Ag5In4 in P-1, (010) surface, 9.1 Å film / LDA / electron work function: 4.44 eV
Ta-W compound Ta4W, (100)-oriented film, slab thickness ca. 7 Å, Miller indices {210} referred to the underlying cubic lattice / HSE06 / electron work function: 4.08 eV
In8GaBi2 in Immm, (001) surface, 8.1 Å film / HSE06 / electron work function: 4.19 eV
scandium indium aluminum nitride ScIn2AlN4 in R3m, rhombohedral, (11-20) slab, 4.7 Å thick film / HSE06 (remark: doubtful: the run may have ended in a false, metastable or unconverged electronic or spin state) / electron work function: 4.67 eV
CrPtNi3 in C2/m, (100) surface, 19.0 Å film / PBEsol / electron work function: 4.59 eV
Co-Cu-Al compound CoCu6Al in R-3m, rhombohedral, (11-20) slab, 8.0 Å thick film / HSE06 / electron work function: 4.72 eV
Sr6Sb3O2(101) in I4/mmm, tetragonal, 4.9 Å thick film / PBEsol / electron work function: 2.95 eV
BSe, Si substituting for B in a sheet, 1 in 32 / r2SCAN / electron work function: 2.78 eV
Ca-Cu compound Ca2Cu3 in P-3m1, trigonal, (10-10) slab, 10.6 Å thick film / vdW-DF-cx / electron work function: 2.45 eV
marcasite FeS2(100) in Pnnm, orthorhombic, 11.0 Å thick film / rSCAN (remark: doubtful) / electron work function: 4.81 eV
Cr-Ru-Ir-Ga compound CrRuIrGa in F-43m, cubic, (110) slab, 4.2 Å thick film / LDA (remark: not the ground state) / electron work function: 4.92 eV
Ti-V compound TiV3 in Cmcm, orthorhombic, (010) slab, 8.6 Å thick film / HSE06 / electron work function: 4.80 eV
SnHfSe2Te2(100) in C2/m, monoclinic, 12.5 Å thick film / PBEsol / electron work function: 5.44 eV
La6PS5 in C2/m, (010) surface, 6.2 Å film / HSE06 / electron work function: 2.08 eV
Au-In-Sn compound Au8InSn2 in C2/m, monoclinic, (001) slab, 19.3 Å thick film / PBEsol (remark: doubtful: the cells may differ in a second way, such as a distortion that only some of them made, so their differences needn't come from the stated change) / electron work function: 4.56 eV
Sr-Rh-Zn compound SrRhZn in P4/nmm, tetragonal, (100) slab, 4.5 Å thick film / PBEsol / electron work function: 3.01 eV
Pd-Au-In compound PdAu4In, (100)-oriented film, ≈9-Å-thick layer with the outermost Au substituted by Ni, indices in the ordered crystal's lattice basis / r2SCAN (remark: doubtful) / electron work function: 4.30 eV
LaPTe(010) in Pnma, orthorhombic, 6.0 Å thick film / HSEsol / electron work function: 4.28 eV
Ca2Zn3Al in Cm, (010) surface, 4.5 Å film / SOGGA / electron work function: 3.19 eV
calcium niobium boride CaNbB4 in P6/mmm, hexagonal, (11-20) slab, 6.2 Å thick film / PBEsol / electron work function: 3.71 eV
manganese sulfide MnS2, arsenic substituting for sulfur in a sheet, on 1 of 24 sublattice sites / PBEsol / electron work function: 5.66 eV
Ni-Cu-Ga compound Ni3Cu2Ga in Cmmm, orthorhombic, (100) slab, 7.3 Å thick film / HSE06 / electron work function: 4.70 eV
nickel tin arsenide Ni5SnAs2 in Immm, orthorhombic, (001) slab, 11.1 Å thick film / WC / electron work function: 4.87 eV
Ta2MnRu in P4/mmm, (110) surface, 6.5 Å film / r2SCAN (remark: doubtful) / electron work function: 4.60 eV
MnFe3Co in Cm, (010) surface, 3.9 Å film / PBEsol / electron work function: 4.89 eV
Rh-Pt compound RhPt in R-3m, rhombohedral, (10-11) slab, 7.0 Å thick film / HSE06 / electron work function: 5.33 eV
strontium yttrium selenide SrY4Se5 in C2/m, monoclinic, (110) slab, 7.7 Å thick film / r2SCAN / electron work function: 3.30 eV
Ta-Mo compound Ta8Mo in I4/mmm, tetragonal, (101) slab, 12.3 Å thick film / HSE06 / electron work function: 3.82 eV
Sn2Ca2AsP, (110)-oriented film, thickness ≈ 12 Å / HSE06 / electron work function: 3.97 eV
scandium silver arsenide ScAgAs2 in P4/nmm, tetragonal, (101) slab, 10.7 Å thick film / r²SCAN+SOC / electron work function: 3.37 eV
HgZnO2 in R-3m, (10-10) surface, 3.7 Å film / LDA / electron work function: 4.77 eV
titanium vanadium selenide TiV2Se6, neutral titanium on the vanadium site in a sheet, supercell of 27 atoms / PBEsol / electron work function: 5.18 eV